{"formula": "AgAl₃", "sg": "I4/mmm, no. 139", "xc": "r2SCAN", "bulk resistivity × MFP, directional mean [10⁻¹⁶ Ω m²]": 6.749, "basal-plane ρλ [10⁻¹⁶ Ω m²]": 6.453, "c-axis resistivity scaling figure of merit (ρ0λ) [10⁻¹⁶ Ω m²]": 7.432, "ν_VRH": 0.356, "speed of sound (longitudinal, polycrystalline) [km s⁻¹]": 5.306, "speed of sound (shear waves, polycrystal) [km s⁻¹]": 2.507}
{"formula": "MoGeC₂", "sg": "R3m, no. 160", "xc": "PBEsol", "bulk resistivity × MFP, directional mean [10⁻¹⁶ Ω m²]": 19.83, "basal-plane ρλ [10⁻¹⁶ Ω m²]": 15.18, "c-axis resistivity scaling figure of merit (ρ0λ) [10⁻¹⁶ Ω m²]": 51.28, "ν_VRH": 0.317, "speed of sound (longitudinal, polycrystalline) [km s⁻¹]": 6.897, "speed of sound (shear waves, polycrystal) [km s⁻¹]": 3.570}